DFT results

When CuIrMoW (space group Pmm2) is calculated with GGA-PBE, the formation energy per atom is 0.0 eV atom⁻¹. We ran revPBE on Lu (space group P63/mmc) and found that its density of states N(E) averaged over approximately E_F ± 0.2 eV is 1.804 states/eV per atom. We ran GGA-PBEsol on TaSiC2 (space group R3m) (remark: without LO-TO splitting) and found that its highest phonon wavenumber at q = 0 (without LO–TO splitting) is 719 cm^-1. When InNaSe2 (space group R-3m) is calculated with PBE+D3(BJ)+SOC, the computed lowest direct bandgap is 1.320 eV. We ran r²SCAN on HgPbO2 (space group R-3m) and found that its computed lowest direct bandgap is 1.986 eV. When rhombohedral TiBaO3 (space group R3m) (+1.5% [0001] uniaxial strain) is calculated with GGA-PBEsol, the electron effective mass m* is 1.03 mₑ. When TiBaO3 (P4mm) is measured, the electron mass is 6.5 m_e (n-type). When β-cristobalite SiO2 (space group I-42d) (biaxially strained by -3% in the (110) plane) is calculated with GGA-PBEsol, the Voigt–Reuss–Hill shear modulus is 25.86 GPa, the isotropic Young's modulus in the Voigt–Reuss–Hill (VRH) scheme is 58.78 GPa, the strain energy per atom is 7.472 meV per atom, the avg. in-plane stress (+ = tension) is -2.511 GPa and the polycrystalline Poisson's ratio ν (Hill average) is 0.137. When unstrained SiO2 (amorphous, fused quartz) is measured, the shear modulus is 31.2 GPa (298 K). When unstrained SiO2 (amorphous, fused silica) is measured, the Young's modulus is 72.4 GPa (298 K). When unstrained SiO2 (amorphous, vitreous) is measured, the Poisson's ratio is 0.17 (298 K). We ran GGA-PBE on antifluorite Rb2Te (space group Fm-3m) and found that its electron effective mass m* is 0.30 mₑ. We ran r²SCAN on antifluorite Rb2Se (space group Fm-3m) (-2.25% biaxial strain in (001), no Poisson relaxation) and found that its average nearest-neighbor distance is 3.435 Å, its shortest Rb–neighbor distance in the first coordination shell is 3.435 Å and its maximum first-shell bond length around rubidium is 3.435 Å. We ran rev-vdW-DF2 on V3Sb (space group Pm-3n) (using the Nb3Sb cell parameters) (remark: doubtful) and found that its density of states N(E) averaged over approximately E_F ± 0.2 eV is 0.829 states/eV per atom. When zinc-blende GaAs (space group F-43m) is calculated with PW91, the computed VBM–CBM gap is 0.3 eV. In experiments on it, the band gap is 1.42 eV (300 K, bulk). When gray antimony (Sb) (biaxially strained by +1% in the (0001) plane) is calculated with r²SCAN, the unscreened plasma energy averaged over polarisation directions is 2.548 eV, the intraband plasma frequency ω_p (E ∥ ab) is 2.901 eV, the c-axis unscreened plasma energy is 1.630 eV, the ρ_0λ averaged over transport directions is 75.14 10⁻¹⁶ Ω m², the product of resistivity and electron mean free path in the ab plane is 59.86 10⁻¹⁶ Ω m² and the ρλ along the c-axis is 153.5 10⁻¹⁶ Ω m². We ran GGA-PBE on cubic ZnSe (biaxially strained by -1% in the (001) plane) and found that its strain energy per atom is 1.222 meV per atom and its avg. in-plane stress (+ = tension) is -0.751 GPa. When NbIr3 (space group Pm-3m) is calculated with r²SCAN, the lowest ω_opt(Γ) (< 0 if imaginary) is 135.4 cm^-1, the total EPC strength λ is 0.225 and the mean free path l_e of conduction electrons at 300 K is 20.23 nm. When VTiC2 (space group P4/mmm) is calculated with WC, the density of states N(E) averaged over approximately E_F ± 0.2 eV is 0.414 states/eV per atom and the mean Fermi speed is 4.409 10⁵ m/s. We ran LDA on AlScN2 (space group P4/mmm) (-0.5% [110] uniaxial strain) and found that its orientationally averaged effective hole mass (harmonic average) is 0.270 mₑ. When double perovskite YNaCs2Br6 is calculated with LDA (remark: doubtful), the orientationally averaged effective hole mass (harmonic average) is 1.157 mₑ. When wurtzite GaN (space group P63mc) (-3% uniaxial strain along [0001]) is calculated with GGA-PBEsol (remark: doubtful), the longitudinal stress in uniaxial tension (+) or compression (−) is -10.57 GPa. We ran PET-OMAD-S (machine-learned potential) on CdZnTe2 (space group P-4m2) and found that its bulk modulus B is 42 GPa. We ran GGA-PBEsol on GaIn2N3 (space group I-4m2) and found that its volumetric mass density is 6.736 g/cc, its average nearest-neighbor distance is 2.063 Å, its a is 3.398 Å, its c is 14.58 Å and its mean bond length between the N site and its 4 nearest neighbours is 2.091 Å. We ran GGA-PBE on Lu3LaS4 (space group Pm-3m) and found that its formation energy per atom is -1.9 eV atom⁻¹. We ran r2SCANh on half-Heusler SnNiHf (space group F-43m) and found that its computed lowest direct bandgap is 1.758 eV. We ran GGA-PBEsol on HfTi2C3 (space group I4/mmm) and found that its bulk modulus B is 256 GPa. When Al2CuIr (space group P4/mmm) is calculated with GGA-PBEsol, the lowest ω_opt(Γ) (< 0 if imaginary) is 120.9 cm^-1, the ab-plane electron-phonon resistivity at 300 K is 12.35 μΩ·cm, the 300 K lattice-scattering resistivity along c is 10.43 μΩ·cm, the total EPC strength λ is 0.533 and the mean free path l_e of conduction electrons at 300 K is 16.97 nm.